Calculated properties

According to r2SCAN, NaLuSiO4 (space group Pnma) has a rms displacement at 298 K (Si, a) of 0.062 Å, a rms displacement at 298 K (Si, b) of 0.068 Å, a rms displacement at 298 K (Si, c) of 0.063 Å, a rms displacement at 298 K (O, a) of 0.081 Å, a rms displacement at 298 K (O, b) of 0.085 Å and a rms displacement at 298 K (O, c) of 0.080 Å.

According to r2SCAN+SOC, TaN (space group P-62m) (remark: The undoped crystal's own electrons and holes change the coefficient by 10 μV/K or more up to 10²⁰ per cm³ at 300 K, up to 10²¹ at 600 K and up to 10²¹ at 900 K, and the second set's often at heavier doping and lower temperature too. Those values, of which some even have their sign reversed, hang on the overlap, and on giving electrons and holes the same relaxation time. r2SCAN can close a real gap. HSE06 gives these bands no gap) has a undoped Seebeck coefficient (a, 300 K) of 0 μV/K, a undoped Seebeck coefficient (a, 600 K) of 0 μV/K, a undoped Seebeck coefficient (a, 900 K) of 0 μV/K, a undoped Seebeck coefficient (c, 300 K) of -3 μV/K, a undoped Seebeck coefficient (c, 600 K) of -6 μV/K and a undoped Seebeck coefficient (c, 900 K) of -9 μV/K.

According to r2SCAN, Sr2SnO4 (distrontium stannate) (space group Pbam) has an isochoric specific heat at 298 K of 0.404 J/(g K).

According to HSE06+SOC, electron transport in MoBi2O6 (space group Cmce) has a Seebeck coefficient at 600 K (doping 1e+18 per cm³) of -523 μV/K, a Seebeck coefficient at 600 K (doping 1e+19 per cm³) of -324 μV/K and a Seebeck coefficient at 600 K (doping 1e+20 per cm³) of -130 μV/K.

At the r2SCAN+U level, h-ScMnO3 shows a compliances at 0 K (S11 + S12) of 3.19 1/TPa, a compliances at 0 K (S13) of -1.06 1/TPa and a compliances at 0 K (S33) of 3.37 1/TPa.

According to r2SCAN+SOC, holes in LiAlSiO4·H2O (space group Pna21) (remark: The holes are so heavy that they may hop rather than move in bands, which the calculation assumes) has a Seebeck coefficient at 300 K (doping 1e+18 per cm³) of 766 μV/K, a Seebeck coefficient at 300 K (doping 1e+19 per cm³) of 568 μV/K, a Seebeck coefficient at 300 K (doping 1e+20 per cm³) of 370 μV/K and a Seebeck coefficient at 300 K (doping 1e+21 per cm³) of 172 μV/K.

At the PBEsol+U level, LaIrSbO6 (space group P312) (remark: without LO-TO splitting) shows a highest zone-center phonon of 665 cm⁻¹.

According to r2SCAN, Mg2K2Si2O7 (space group P-31m) (absolute temperature 600 K) has a cubic forces at classical thermal displacements percent of harmonic of 20, a four phonon percent of heat carrying phonons scattering of 14 and a tunnelling percent of conductivity of 18.